Simulation summary

crystal; case; theory; remark; result
HCOOH(ads) → CHOH(ads) + O(ads) on Mo(110) at a CO precoverage of 10.7 nm⁻²; periodic surface cell of 1.12 square nanometres; RPBE//rev-vdW-DF2; -; "reverse reaction barrier with respect to separately adsorbed products 1.33 eV; change in transition-state energy from the clean surface, with both energies relative to the gas 2.28 eV"
Si2H6(a) → SiH3SiH2(a) + H(a) on the Ir(211) surface with a preadsorbed fluorine density of 12.8 atoms/nm²; periodic surface cell of 1.09 square nanometres; r2SCAN+rVV10//rev-vdW-DF2; "the same calculation in rev-vdW-DF2 missed its lab check on clean surfaces' barriers; the layer rearranges into a higher form than its reference, and a lower one may exist; an adsorbate has partly split; an adsorbed state may be short-lived; the barrier may be too low, as DFT didn't follow the whole path; an earlier saddle may be higher"; reverse reaction barrier with respect to separately adsorbed products 1.95 eV